The ligand transfer F* + SiCl2(CH3)2 → Cl* + SiFCl(CH3)2, which hands Cl to a top Al atom (originally bonded to 5 F) on α-AlF3(11-20) (1.39 nm² surface cell) was studied in r2SCAN+rVV10, where its d(Cl–Al) of the new bond in the product equals 2.10 Å.